r²SCAN predicts that the (101̄2) Sc₂InS surface (space group P6₃/mmc) has a surface energy γ of 1.16 J/m^2.
r²SCAN gives the (001) disodium trititanate surface (space group P2₁/m) a surface energy γ of 0.63 J/m^2.
r²SCAN gives the (022̄1) Y₃Rh₄Hg surface (space group R3̄m) a surface energy γ of 1.51 J/m^2.
r²SCAN predicts that the (010) surface of La4CoSn (space group C2/m) has a surface energy γ of 0.71 J/m^2.
r2SCAN+rVV10 gives the (110) surface of ZnIn2SnP4 (space group I-42m) a surface energy γ of 0.90 J/m^2.
r²SCAN gives the (310) zircon-type gadolinium(III) arsenate surface a surface energy γ of 0.85 J/m^2.
r2SCAN+rVV10 predicts that the (131) Tb₃As₂S surface (space group C2/m) has a surface energy γ of 0.89 J/m^2.
r²SCAN predicts that the (100) Gd₂ZrO₅ surface (space group C2/c) has a surface energy γ of 1.08 J/m^2.
GGA-PBEsol gives the (101) Ba₁₁Cd₈Bi₁₄ surface (space group C2/m) (remark: perhaps lowered by a distortion) a surface energy γ of 0.47 J/m^2.
r2SCAN+rVV10 gives the (312) In₄SnSe₈ surface (space group P4̄) a surface energy γ of 0.57 J/m^2.
r2SCAN+rVV10 predicts that the (100) MgCdSn₂As₄ surface (space group I4̄) has a surface energy γ of 0.78 J/m^2.
r²SCAN gives the (321) bcc molybdenum surface a surface energy γ of 3.22 J/m^2. Experiment gives Mo (Im-3m) a mean surface energy of 1.96 J/m² (solid-vapor, at the melting point).
r2SCAN+rVV10 predicts that the (112̄4) KAuTe surface (space group P6₃/mmc) has a surface energy γ of 0.36 J/m^2.
GGA-PBEsol gives the (102) surface of Y4Sb3Te (space group Pmmm) a surface energy γ of 0.58 J/m^2.
r²SCAN predicts that the (101) surface of Mn3Co4Si (space group I4/mmm) has a surface energy γ of 2.68 J/m^2.
r²SCAN predicts that the (121) Ni₄SnAs₃ surface (space group Imm2) (no spin) has a surface energy γ of 1.03 J/m^2.
r²SCAN predicts that the (101̄0) wurtzite lithium bromide surface has a surface energy γ of 0.20 J/m^2.
r²SCAN predicts that the (130) Zr₃NiC surface (space group Cmcm) (no spin) has a surface energy γ of 1.86 J/m^2.
r2SCAN+rVV10 predicts that the (101) Ag₂InBSe₄ surface (space group I4̄) has a surface energy γ of 0.40 J/m^2.
GGA-PBEsol gives the (112̄0) LaMgGa surface (space group P6̄2m) a surface energy γ of 1.07 J/m^2.
r²SCAN predicts that the (112) BaMnPF surface (space group P4/nmm) has a surface energy γ of 0.86 J/m^2.
r²SCAN predicts that the (131) surface of Bi2WO6 (space group Aea2) has a surface energy γ of 0.61 J/m^2.
r²SCAN gives the (100) Cr3Si-type Mo₃Os surface a surface energy γ of 3.09 J/m^2.
r²SCAN gives the (211) surface of Nb3Sb2Te5 (space group I-43m) (remark: may be polar) a surface energy γ of 0.87 J/m^2.